DFT results

[rev-vdW-DF2] gaseous FeMn2(CO)14, from the crystal with space group C2/m, 2 formula units per primitive cell: dipole moment = 0.00 D, minimum harmonic wave number = 30 cm-1, mean bond length ⟨d(Mn–C)⟩ = 1.832 Å, mean bond length ⟨d(Fe–C)⟩ = 1.795 Å, mean bond length ⟨d(Fe–Mn)⟩ = 2.821 Å
[ωB97X-D3(BJ)] gaseous TaHCp2Cl2: dipole moment = 7.35 D